BiSbO3 (Pnnm)
functional: r2SCAN+rVV10
average atomic basin volume of bismuth from Bader analysis: 21.6 Å3
average atomic basin volume of antimony from Bader analysis: 20.8 Å3
average atomic basin volume of oxygen from Bader analysis: 15.0 Å3

Mn3GeC (Pm-3m)
functional: r2SCAN
average atomic basin volume of manganese from Bader analysis: 11.0 Å3
average atomic basin volume of germanium from Bader analysis: 20.3 Å3
average atomic basin volume of carbon from Bader analysis: 10.5 Å3